BaPt2SnBi (P2_1/m) by r2SCAN, from the optical spectrum -> plasma energy of the free electrons 3.68 eV
Fe3GaSi2 (P6/mmm), wavelength: 413, thickness: 10 by r2SCAN, from the optical spectrum -> plasma energy of the free electrons 2.60 eV
MgZrBi (P4/nmm) by r2SCAN, from the optical spectrum -> plasma energy of the free electrons 4.32 eV
NbW4Si10 (I4/mmm) by r2SCAN, from the optical spectrum -> plasma energy of the free electrons 3.07 eV
La4Cu2O (I4/mmm) by r2SCAN, from the optical spectrum -> plasma energy of the free electrons 3.13 eV
TaNbC2 (C2/m) by r2SCAN, from the optical spectrum -> plasma energy of the free electrons 7.48 eV
Dy3Pd2In3 (P-62m) by r2SCAN+rVV10, from the optical spectrum -> plasma energy of the free electrons 3.77 eV
Cs6Au3Hg (P21/m) by r2SCAN, from the optical spectrum -> plasma energy of the free electrons 1.15 eV
Zr3CoSi3 (C2/m) by r2SCAN, from the optical spectrum -> plasma energy of the free electrons 1.66 eV
ScTi2N (Cmmm) by r2SCAN+rVV10, from the optical spectrum -> plasma energy of the free electrons 3.76 eV
Y2ZrN3 (P-3m1) by r2SCAN, from the optical spectrum -> plasma energy of the free electrons 4.71 eV
PrSbTe (P4/nmm) by r2SCAN, from the optical spectrum -> plasma energy of the free electrons 4.16 eV
Zr4N (Cmce) by r2SCAN, from the optical spectrum -> plasma energy of the free electrons 2.46 eV
Li3F2 (R-3m) by r2SCAN+rVV10, from the optical spectrum -> plasma energy of the free electrons 3.84 eV
YPb2 (Cmcm) by r2SCAN, from the optical spectrum -> plasma energy of the free electrons 5.28 eV
FeCo3B4 (Pm) by r2SCAN, from the optical spectrum -> plasma energy of the free electrons 1.88 eV
Pt2InGa (Pmmn) by r2SCAN, from the optical spectrum -> plasma energy of the free electrons 6.30 eV
PaSb2 (P4/nmm) by r2SCAN+rVV10, from the optical spectrum -> plasma energy of the free electrons 3.13 eV
ScHf3N4 (Pm-3m) by r2SCAN, from the optical spectrum -> plasma energy of the free electrons 8.09 eV
Pd6SnBi2 (Pnma), wavelength: 633, thickness: 10 by r2SCAN+rVV10, from the optical spectrum -> plasma energy of the free electrons 3.44 eV
Y3Co3Ga8 (Immm) by r2SCAN, from the optical spectrum -> plasma energy of the free electrons 2.53 eV
TmPd2Si (Pnma) by r2SCAN, from the optical spectrum -> plasma energy of the free electrons 2.59 eV
La2N (R-3m) by r2SCAN, from the optical spectrum -> plasma energy of the free electrons 2.96 eV
LuFe2Al10 (Cmcm) by r2SCAN, from the optical spectrum -> plasma energy of the free electrons 2.00 eV
Sr7Au5 (C2/m) by r2SCAN+rVV10, from the optical spectrum -> plasma energy of the free electrons 2.46 eV
orthorhombic MnNiSi by r2SCAN, from the optical spectrum -> plasma energy of the free electrons 2.99 eV
CuAu2AsSe4 (I-4) by r2SCAN, from the optical spectrum -> plasma energy of the free electrons 1.91 eV
KNi2In9 (P6/mmm) by r2SCAN, from the optical spectrum -> plasma energy of the free electrons 3.95 eV
ZrTaB4 (P6/mmm) by r2SCAN, from the optical spectrum -> plasma energy of the free electrons 7.38 eV
BaNi2Cu3 (Cmcm) by r2SCAN, from the optical spectrum -> plasma energy of the free electrons 2.73 eV
Sr2Zn6Si3 (P-62m) by r2SCAN, from the optical spectrum -> plasma energy of the free electrons 2.97 eV
titanium(III) oxyfluoride (P4/mmm) by r2SCAN, from the optical spectrum -> plasma energy of the free electrons 5.20 eV